formula	system	theory	shortest Li–O separation, defect charge +1 [Å]	lithium displacement from the lattice site in the +1 charge state [Å]	shortest Li–O separation, defect charge 0 [Å]	lithium displacement from the lattice site in the 0 charge state [Å]	shortest Li–O separation, defect charge -1 [Å]	lithium displacement from the lattice site in the -1 charge state [Å]
Al5Y3O12 garnet	Li incorporated on the Y sublattice	DD-RSH-CAM	1.91	0.89	1.95	0.84	1.98	0.70